{"formula": "monoclinic HfO2", "case": "O vacancy (V_O), O site, CN = 3 (Hf), d_avg = 2.08 Å, M = 0 μB (q = +2), 1 μB (q = +1)", "xc": "r²SCAN", "remark": "such barriers missed their lab check, and real ones can be far lower", "Eb (Marcus), electron capture, q = +2 [eV]": 0.06}
{"formula": "c-Si", "case": "Co substitutional (Co_Si), μ_tot(q = 0) = 1 μB, μ_tot(q = -1) = 2 μB", "xc": "HISS", "remark": "may be a broken-symmetry spin state; such barriers missed their lab check, and real ones can be far lower", "Eb (Marcus), electron capture, q = 0 [eV]": 0.87, "Eb (Marcus), hole capture, q = -1 [eV]": 0.66}
{"formula": "wurtzite GaN", "sg": "P63mc", "case": "Ru incorporated on the Ga sublattice (Ru_Ga), spin magnetic moments of 3 and 4 μB in charge states 0 and -1, respectively, metastable in charge state 0", "xc": "HSE", "remark": "a lower electronic state was found; the spin is unsure; the carrier changes its orbital on the way; such barriers missed their lab check, and real ones can be far lower", "Eb (Marcus), electron capture, q = 0 [eV]": 0.00, "Eb (Marcus), hole capture, q = -1 [eV]": 1.03}
{"formula": "beta-Si3N4", "case": "Si-on-N antisite (Si_N), N site, CN = 3 (Si), d_avg = 1.73 Å, M = 0 μB (q = +1), 1 μB (q = 0)", "xc": "HSE", "remark": "one charge is never the lowest (negative U); other motions may carry the capture; such barriers missed their lab check, and real ones can be far lower", "Eb (Marcus), hole capture, q = 0 [eV]": 1.03}